Task: estimate the r2SCAN result for MgBe4C2HF (P6_3mc).
Answer: density 2.37 g/cm³, energy above competing phases 263 meV/atom and cohesive energy 4.54 eV/atom

Task: estimate the r²SCAN+rVV10 result for LiAt (Fm-3m).
Answer: bulk modulus 20 GPa

Q: What does r²SCAN+rVV10 give for Er2TiS5 (Pbam) (remark: 4f moments left out)?
A: The net moment is 0.00 μB/atom.

Q: What does r²SCAN+DMFT at 600 K give for NiMo2O6 (Pbcn) (double counting: following, bands: r2scan, kelvin: 600)?
A: The magnetic ions' share of the states at the poorer edge of that gap is 74 %.